First-principles data

[r2SCAN] CaTiS3 in Pm-3m: mean density of states in a window of roughly ±0.2 eV centred on E_F = 0.215 states/eV per atom
[PBEsol] Al4Sb3Se in Cmmm, in the Sc4Sb3Se lattice: mean density of states in a window of roughly ±0.2 eV centred on E_F = 0.445 states/eV per atom
[HSE06] NbMo7 in P4/mmm, at a pressure of 5 GPa: mean density of states in a window of roughly ±0.2 eV centred on E_F = 0.383 states/eV per atom
[GAM] Hf3ScAs2 in P-4m2: mean density of states in a window of roughly ±0.2 eV centred on E_F = 0.638 states/eV per atom
[PBEsol] Mn4PAs3 in Pm, +2.4% uniaxial strain along [001]: mean density of states in a window of roughly ±0.2 eV centred on E_F = 0.548 states/eV per atom, degree of spin polarisation around E_F = -53.05 %, largest local spin magnetic moment μ_spin = 1.648 μB, elastic strain energy = 4.988 meV/atom, uniaxial normal stress (compression negative) = 5.043 GPa
[r2SCAN+rVV10] delafossite PdCoO2 in R-3m, under +4.5% shear between [1-100] and [0001]: mean density of states in a window of roughly ±0.2 eV centred on E_F = 0.120 states/eV per atom, elastic strain energy = 3.856 meV/atom, shear stress = 2.722 GPa
[LDA] Al2CS in R-3m: mean density of states in a window of roughly ±0.2 eV centred on E_F = 0.057 states/eV per atom
[LDA] YbPd2Pt in P4/mmm (remark: doubtful: the average over energy may be far from the value at the Fermi level itself, and can even change the other way): mean density of states in a window of roughly ±0.2 eV centred on E_F = 4.906 states/eV per atom
[r2SCAN+SOC] CaLa2Ag6 in P6/mmm, under uniaxial strain of -2.4% in the [11-20] direction, other dimensions fixed: mean density of states in a window of roughly ±0.2 eV centred on E_F = 0.689 states/eV per atom
[r2SCAN+D3(BJ)-ATM+SOC] niobium digermanide in I4/mmm, ε_biax = +1.5% in the (001) plane, all other strains zero: mean density of states in a window of roughly ±0.2 eV centred on E_F = 0.304 states/eV per atom, average Fermi velocity = 7.238 10⁵ m/s, elastic strain energy = 8.122 meV/atom, mean biaxial stress (tension positive) = 5.224 GPa
[PBEsol] TiCo5 in F-43m, (001) biaxial strain, ε = +2.25% (remark: doubtful): mean density of states in a window of roughly ±0.2 eV centred on E_F = 1.230 states/eV per atom, degree of spin polarisation around E_F = -68.31 %, largest local spin magnetic moment μ_spin = 1.673 μB, magnetocrystalline anisotropy K per atom (K > 0 for an easy axis) = -0.047 meV/atom, magneto-crystalline anisotropy energy (MAE) per volume (positive values favour an easy axis) = -0.652 MJ/m³, local orbital moment on the most magnetic species = 0.066 μB
[PBEsol] InGaNSb in P3m1, on the lattice of InAlNSb (remark: doubtful: the k-mesh, or the interpolation on it, may be too coarse): mean density of states in a window of roughly ±0.2 eV centred on E_F = 0.282 states/eV per atom
[optPBE-vdW] TaMo8 in I4/mmm, +1% biaxial strain in the (100) plane: mean density of states in a window of roughly ±0.2 eV centred on E_F = 0.585 states/eV per atom, elastic strain energy = 4.489 meV/atom, mean biaxial stress (tension positive) = 4.638 GPa
[PBEsol] Fe3Ni5 in P4/mmm, at a pressure of 9 GPa: mean density of states in a window of roughly ±0.2 eV centred on E_F = 0.798 states/eV per atom, degree of spin polarisation around E_F = -35.05 %, largest local spin magnetic moment μ_spin = 2.426 μB
[v2-sregTM] Mn3AlTe6 in Pm, at 3 GPa: mean density of states in a window of roughly ±0.2 eV centred on E_F = 0.427 states/eV per atom, degree of spin polarisation around E_F = 14.14 %, largest local spin magnetic moment μ_spin = 3.518 μB
[WC] Sn4O5 in C2/m: mean density of states in a window of roughly ±0.2 eV centred on E_F = 0.150 states/eV per atom